Calculated properties

H2O* dissociation to OH* and H* on the PhEt-covered Mo(321) surface (1.2 PhEt/nm²), 1.67 nm² cell, PhEt: ethylbenzene; rev-vdW-DF2 (remark: this method missed its lab check on clean surfaces' barriers; the clean surface's cell may differ in width); energy of the transition state less that on the clean surface, both relative to the gas: 0.09 eV
gas-phase dissociative ionization e⁻ + Nb(tBu)F4 → Nb(tBu)F3 + F⁺ + 2 e⁻; B2GP-PLYP-D3(BJ)//ωB97X-D3(BJ) (remark: not checked against measurements); thermochemical threshold energy at 0 K: 22.72 eV
product complex of the gas-phase protolysis Ta((CH3)3CN)(N(CH3)2)3 + HI → Ta((CH3)3CN)(N(CH3)2)2I + HN(CH3)2, in the singlet electronic state; ωB97X-D3(BJ); entropy at 298 K and 1 bar relative to the separated reactants: -155.8 J/(mol K); total Hirshfeld charge on the first reactant's atoms: 0.15 e
Mn diffusion along the coincidence interface of Ru(0001) with β-Si3N4(0001), near-coincidence 25:3 cell, rotated through 30°, Si3N4 layer under 2.6% and 2.6% in-plane strain; DFT-PBEsol (remark: the same calculation in r2SCAN missed its lab check; an idealized interface); migration barrier of the pair of substitutional Mn and a vacancy on Ru sites (along [2-1-10]): 2.26 eV; migration barrier of the pair of substitutional Mn and a vacancy on Ru sites (along [01-10]): 2.26 eV; migration barrier of the Mn interstitial or interstitialcy (along [2-1-10]): 2.26 eV; migration barrier of the Mn interstitial or interstitialcy (along [01-10]): 2.26 eV
HF2⁻-induced Ge–Ge cleavage of Ge(GeH3)(OH)2-GeH3 in water (cluster model for Ge), 1 additional explicit water molecule(s), etchant 1 mol/L, associative pathway; ωB97M-V/C-PCM//B3LYP-D4 (remark: this method missed its lab check; the change with temperature is unreliable; with so few waters the barrier may be far off; ωB97M-V's barriers for Ge and SiGe are far above those from measured etch rates); log10 of the Eyring rate per bond in s⁻¹ (80 °C, 1 mol/L of etchant): -4.8
w-Al0.67Sc0.33N(0001) capacitor (Mo(110) electrodes, shorted, V = 0), 8 cation planes thick, ordered alloy with zigzag chains of the rarer cation, bcc Mo strained to fit the film, abrupt single-domain model, with Nb in place of the metal of the electrode's first plane at its top interface, polarized toward the top interface, planes counted from the interface that the polarization points away from; r2SCAN+rVV10 (remark: not checked against measurements); out-of-plane polar cation-anion offset in cation plane 7: 0.51 Å; out-of-plane polar cation-anion offset in cation plane 8: 0.55 Å
gaseous AlMe3(OMe2), name: (dimethyl ether)trimethylaluminium; G0W0@ωB97X-D3(BJ)//ωB97X-D3(BJ) (remark: not checked against measurements); binding energy of occupied level 14 (counted from the highest, with levels of like energy grouped): 24.7 eV; binding energy of occupied level 15 (counted from the highest, with levels of like energy grouped): 33.6 eV
the aqueous oxidation of the Si-Si bond of Si(OH)3-SiH2SiH3 (a cluster model of silicon) by peracetic acid, 3 further explicit waters, etchant at 1 mol/L, multistep oxidation; ωB97M-V/SMD//B3LYP-D4 (remark: this method missed its lab check); Gibbs energy barrier at 25 °C (largest rise from the reactants or any minimum reached first): 74.4 kJ/mol; log10 of the Eyring rate per bond in s⁻¹ (25 °C, 1 mol/L of etchant): -0.2; log10 of the second-order Eyring rate constant per bond in L mol⁻¹ s⁻¹ (25 °C, dilute limit): -0.2